- A15 Nb₃Sn, ε_[111] = -2%, uniaxial: r2SCAN meta-GGA density of states within about 0.2 eV of the Fermi level 1.273 states/eV per atom, uniaxial stress, positive in tension -1.102 GPa
- Cd₂Si₂PSbAs₂ in C2, ε_[010] = -1%, uniaxial: DFT (PBEsol) volume 24 Å³ per atom
- C49 HfSi₂, at a pressure of 16 GPa: HSE06 hybrid DFT lowest optical phonon at the zone centre (negative if imaginary) 137.4 cm⁻¹
- SrLa₂TiO₆ in R3̄: r²SCANh volume 15 Å³ per atom
- NaRuF₆ in P312: DFT-LDA largest spin moment on one atom 2.025 μB
- CaMgTl₂Br₃Cl₃ in P1: r2SCAN meta-GGA (remark: doubtful: the cells may differ in a second way, such as a distortion that only some of them made, so their differences needn't come from the stated change) calculated band gap 4.0 eV
- Mn₂FeGe in P4/mmm: DFT (PBEsol) (remark: without LO-TO splitting) highest zone-center phonon frequency 322 cm⁻¹
- LaRuC₂ in Amm2: DFT (PBEsol) density 7.407 g/cm³, mean distance to the nearest neighbour 1.897 Å, lattice constant a 4.036 Å, lattice constant b 4.730 Å, lattice constant c 6.200 Å, mean distance from the Ru site to its 4 nearest neighbours 2.058 Å
- BaSrMgB₂S₆ in Cm: DFT (PBEsol) mean electronic relative permittivity 5.369, long-wavelength refractive index (mean over directions) 2.317
- CuAgCd2Ga2Se6 in P1: DFT-LDA calculated band gap 0.0 eV
- ordered Ta₀.₅Nb₀.₅W in C2/m, at the lattice parameters of TaW₂Mo: r²SCAN+rVV10+SOC calculated band gap 0.0 eV
- ordered Co₂Ge₀.₅Si₀.₅ in P4/mmm: DFT (PBEsol) volume 12 Å³ per atom